DFT results

[PBEsol] InGaO3 (No. 155): lattice constant a = 5.284 Å, lattice constant c = 13.92 Å, density = 6.886 g/cm³, mean distance to the nearest neighbour = 2.031 Å, shortest distance from O to its first shell of neighbours = 1.981 Å, longest distance from O to its first shell of neighbours = 2.091 Å